Task: estimate the r2SCAN result for a CeCsF5(010) slab (P21/c, #14) (2 Cs termination above 4 F).
Answer: surface energy γ 0.29 J/m2

Q: What does r2SCAN give for the (10-10) surface of Au2InGa2 (P63/mmc) (ending in half a plane of In over AuGa)?
A: The surface energy γ is 0.81 J/m2.

Q: What does r²SCAN+U give for a Sr6YMnB6O18(3-10) slab (P-1, #2) (2 O termination above O)?
A: The surface energy γ is 1.20 J/m2.

Task: estimate the r2SCAN result for a Zr2HfN(010) slab (Cmc21, #36) (Zr termination above Hf).
Answer: surface energy γ 1.81 J/m2

Task: estimate the r2SCAN result for a (110)-oriented surface of HoB12 (holmium dodecaboride) (Fm-3m, #225) (a half-occupied layer of HoB2 termination above 5 B).
Answer: surface energy γ 2.68 J/m2

Q: What does r2SCAN give for a 2H delafossite silver aluminum oxide(21-30) slab (AgO2 termination above 2 Al)?
A: The surface energy γ is 1.30 J/m2.

Task: estimate the r²SCAN+rVV10 result for an As2SO6(001) slab (P21212, #18) (2 O termination above As2S).
Answer: surface energy γ 0.19 J/m2

Q: What does r2SCAN give for the (101) surface of YbPdGa (Pnma) (ending in YbPd over Yb)?
A: The surface energy γ is 1.01 J/m2.

Q: What does r2SCAN give for a LaCO(11-1) slab (C2/m, #12) (O termination above C)?
A: The surface energy γ is 0.61 J/m2.

Task: estimate the r2SCAN result for a Zn3CuNi2(100) slab (P4/mmm, #123) (a half-occupied layer of Ni2Cu termination above 3 Zn).
Answer: surface energy γ 1.82 J/m2

Q: What does r2SCAN give for an Ir8Ca4As7(10-1) slab (P21/m, #11) (a half-occupied layer of As termination above Ir, Ir, Ca, Ir, As, 2 As and CaIr)?
A: The surface energy γ is 1.08 J/m2.

Task: estimate the r2SCAN result for the (010) surface of IrF4 (Fdd2) (ending in half a plane of F over half a plane of F and Ir).
Answer: surface energy γ 0.22 J/m2

Task: estimate the r2SCAN result for a Pt2ErSi2(001) slab (I4/mmm, #139) (a half-occupied layer of Er termination above Si).
Answer: surface energy γ 1.72 J/m2

Q: What does r²SCAN+U give for a Dy2CoS2O14Te2(001) slab (P-1, #2) (a half-occupied layer of Co termination above O)?
A: The surface energy γ is 0.64 J/m2.

Q: What does r2SCAN give for an Al6Co5Mn(001) slab (Cmmm, #65) (a half-occupied layer of MnCo2 termination above 3 Al)?
A: The surface energy γ is 2.55 J/m2.

Task: estimate the r2SCAN result for a (01-12)-oriented surface of LiHF2 (lithium hydrogen difluoride) (R-3m, #166) (F termination above LiH).
Answer: surface energy γ 0.25 J/m2

Task: estimate the r²SCAN+U result for a (011)-oriented surface of FeSO4 (iron(II) sulfate) (Pnma, #62) (a half-occupied layer of FeO2 termination above O).
Answer: surface energy γ 0.55 J/m2

Task: estimate the r2SCAN result for a SrAsF7(010) slab (P-1, #2) (F termination above F).
Answer: surface energy γ 0.27 J/m2

Task: estimate the r2SCAN result for an AlCo2U2(100) slab (P4/mbm, #127) (a half-occupied layer of Al termination above Co).
Answer: surface energy γ 1.68 J/m2

Q: What does r2SCAN give for a CuBiF6(01-12) slab (R-3, #148) (F termination above 2 F)?
A: The surface energy γ is 0.41 J/m2.

Q: What does r2SCAN give for a FeSr2BaO5(001) slab (Immm, #71) (Sr termination above O)?
A: The surface energy γ is 0.98 J/m2.

Q: What does r2SCAN give for the (111) surface of AuCu3-type YIn3 (Pm-3m) (ending in YIn3 over YIn3)?
A: The surface energy γ is 0.68 J/m2.

Q: What does r2SCAN give for a BaCa2C2O6F2(110) slab (Cmcm, #63) (a half-occupied layer of Ba termination above 2 O)?
A: The surface energy γ is 0.54 J/m2.

Task: estimate the r2SCAN result for a (111)-oriented surface of zincospiroffite (Zn2Te3O8) (Te termination above ZnO3).
Answer: surface energy γ 0.37 J/m2